Simulation summary

monoclinic RbAgS3 (space group #15) by r2SCAN -> directional harmonic mean hole mass ⟨1/m_h*⟩⁻¹ 1.739 m_0
Zr2Cu2Si2AsP (space group P4mm), neutral As vacancy, 32-atom cell, from the pure elements by PBEsol -> energy of formation 2.28 eV
(100) tetragonal MgIn2Ga2 surface (space group #127), film thickness 10.8 Å by WC (remark: doubtful: it includes the strain energy of another functional's geometry) -> surface energy γ 0.68 J m⁻²
Lu2SiO5 (space group P21/c), Nb substituting for Lu (site 2 of 2), 1 in 8 by r2SCAN+D3(BJ) -> total spin moment m_s of the cell 2 μ_B, largest local magnetic moment (spin contribution) 1.159 μ_B
hexagonal WMoSSe3 (space group #187) by r2SCAN+rVV10 -> lattice parameter a 3.267 Å, unit-cell parameter c 25.95 Å
tetragonal NiHfP2 (space group #129) by HSE06 -> density of states within about 0.4 eV of the Fermi energy 0.255 states/eV per atom
trigonal Cd3Zn3Se5Te (space group #156), Cl at the Se position (site 2 of 5), 1-in-15 replacement by r2SCAN -> substitutional energy 1.04 eV
Ta4FeCu (space group P4/mcc), Al substituting for Fe, 1 in 4 by PBEsol -> density of states within about 0.4 eV of the Fermi energy 0.971 states/eV per atom
trigonal LaPdCd (space group #157), Au at the Pd position (next to 3 Cd and 6 La), 1-in-9 replacement by r2SCAN -> substitutional energy -0.03 eV
orthorhombic TiGe (space group #63) by r2SCAN+SOC -> density of states within about 0.2 eV of the Fermi energy 0.477 states/eV per atom, avg. Fermi velocity v_F 2.836 10⁵ m/s
wurtz-stannite Cu2CdSiSe4, Ta at the Cd position, 1-in-4 replacement by r2SCAN -> total spin moment m_s of the cell 1.072 μ_B, largest local magnetic moment (spin contribution) 0.696 μ_B
TaPtS2Se2 (space group P3m1), Nb substituting for Ta, 1 in 4 by r2SCAN+rVV10 -> density of states within about 0.4 eV of the Fermi energy 0.301 states/eV per atom
(10-10) hexagonal Fr3OI surface (space group #194), film thickness 14.1 Å by r2SCAN -> surface energy γ 0.09 J m⁻²
(100) tetragonal Heusler Rh2CoSb surface, film thickness 3.9 Å by LDA -> total magnetic moment per atom 0.61 μB/atom
(100) tetragonal Sc2Cu2Sn surface (space group #127), film thickness 10.6 Å by r2SCAN+SOC -> workfunction 3.51 eV
monoclinic V9Mo2 (space group #12), Zr at the vanadium position (site 3 of 5), 11.1% Zr-doped by rev-vdW-DF2 -> density of states within about 0.4 eV of the Fermi energy 1.346 states/eV per atom